Calculated properties

| Formula | System | Theory | Remark | Result |
|---|---|---|---|---|
| additional H atom in a-W2C | most favorable site in a single supercell, 1.88, 1.93 and 2.00 Å from nearby W atoms, zero-point energy not included | RPBE on rescaled r2SCAN geometries | not checked against measurements; a learned potential made the glass | lowest site solution energy per atom referenced to gaseous H2 0.16 eV |
| an extra N atom in amorphous W2C | in one cell, at the most stable site, with nearby atoms W 1.99, W 2.00, W 2.01, W 2.15, W 2.22 Å away, without zero-point energy | r²SCAN | not checked against measurements; a most stable site has a host atom moved to another place, and a lower one may have been missed; a learned potential made the glass | lowest site solution energy per atom referenced to gaseous N2 -0.88 eV |
| an extra B atom in amorphous W2N | in one cell, at the most stable site, with nearby atoms W 2.14, W 2.19, W 2.20, W 2.29, W 2.29, W 2.37, W 2.49 Å away, without zero-point energy | RPBE on rescaled r2SCAN geometries | not checked against measurements; the glass itself settled at a site, which makes this unsure; a most stable site has a host atom moved to another place, and a lower one may have been missed; a learned potential made the glass | heat of solution per atom at the most favorable site, relative to α-rhombohedral B -1.31 eV |